Simulation summary

Task: estimate the r²SCAN on r²SCAN+rVV10 geometries result for a surface Mo atom (bonded to 10 Mo, and to I of the adsorbate; level with the adsorbate-free surface's top heavy atom; one of 6 alike) beside intact adsorbed HfI4 on Mo(110) (clean surface) (coverage 0.89 per nm²) (remark: partly dissociated, with a bond stretched by over 18%).
Answer: ground-state partial charge on Mo from Bader analysis 0.06 e and atoms-in-molecules (AIM) charge on Mo with the core vacancy present and its charge counted -0.38 e